DFT results

gaseous BH(NEtMe), name: (ethylmethylamido)hydridoboron
functional: r2SCAN-D4//ωB97X-D3(BJ)
remark: not checked against measurements; the ion is at best metastable
electron affinity E(optimized neutral) − E(optimized anion): -0.24 eV
anion vertical electron detachment energy (VEDE): 0.00 eV

gaseous AlMe2(OH), name: hydroxodimethylaluminium
functional: B2GP-PLYP-D3(BJ)//ωB97X-D3(BJ)
remark: not checked against measurements; the ion is at best metastable
electron affinity E(optimized neutral) − E(optimized anion): -0.17 eV
anion vertical electron detachment energy (VEDE): 0.56 eV

gaseous AlCl3(thf), name: trichloro(tetrahydrofuran)aluminium
functional: PBE0-D3(BJ)//ωB97X-D3(BJ)
remark: not checked against measurements; the ion is at best metastable; a dipole-bound anion wouldn't show in this basis
EA (adiabatic, anion made up of loosely associated fragments): 0.21 eV

gaseous As(OMe)3, name: trimethoxyarsine
functional: ωB97M-V//ωB97X-D3(BJ)
remark: not checked against measurements; the ion is at best metastable
electron affinity E(optimized neutral) − E(optimized anion): -0.29 eV
anion vertical electron detachment energy (VEDE): 1.89 eV

gaseous HSO2, name: hydridodioxosulfur
functional: CCSD(T)//ωB97X-D3(BJ)
electron affinity E(optimized neutral) − E(optimized anion): 2.57 eV

gaseous Nb(OEt)3, name: triethoxoniobium
functional: ωB97M-V//ωB97X-D3(BJ)
remark: not checked against measurements; the ion is at best metastable
electron affinity E(optimized neutral) − E(optimized anion): 0.00 eV
anion vertical electron detachment energy (VEDE): 0.42 eV

gaseous CF3SH, name: trifluoromethanethiol
functional: CCSD(T)//ωB97X-D3(BJ)
remark: not checked against measurements
EA (adiabatic, anion made up of loosely associated fragments): 0.83 eV
vertical detachment energy of the anion (weakly bound fragments): 2.56 eV

gaseous MgCpH, name: (cyclopentadienyl)hydridomagnesium
functional: CCSD(T)//ωB97X-D3(BJ)
remark: not checked against measurements; more diffuse functions might bind the anion more; the ion is at best metastable
electron affinity E(optimized neutral) − E(optimized anion): -0.19 eV
anion vertical electron detachment energy (VEDE): 0.24 eV

gaseous CHF2CF2CHF2, name: 1,1,2,2,3,3-hexafluoropropane
functional: r2SCAN-D4//ωB97X-D3(BJ)
remark: not checked against measurements; the ion is at best metastable
EA (adiabatic, anion made up of loosely associated fragments): 0.09 eV
vertical detachment energy of the anion (weakly bound fragments): 4.40 eV

gaseous BBr2(PMe3), name: dibromo(trimethylphosphine)boron
functional: ωB97M-V//ωB97X-D3(BJ)
remark: not checked against measurements
electron affinity E(optimized neutral) − E(optimized anion): 0.46 eV

gaseous TiCp(NH2), name: amido(cyclopentadienyl)titanium
functional: ωB97M-V//ωB97X-D3(BJ)
remark: not checked against measurements; a ground state's spin is unsure; spin-contaminated; more diffuse functions might bind the anion more; the ion is at best metastable
electron affinity E(optimized neutral) − E(optimized anion): 0.00 eV
anion vertical electron detachment energy (VEDE): 0.07 eV

gaseous Ru(allyl)2(cod), name: bis(allyl)(1,5-cyclooctadiene)ruthenium
functional: ωB97M-V//ωB97X-D3(BJ)
remark: not checked against measurements; the ion is at best metastable
adiabatic electron affinity (rearranged anion): -0.05 eV
vertical detachment energy (VDE) of the structurally rearranged anion: 1.70 eV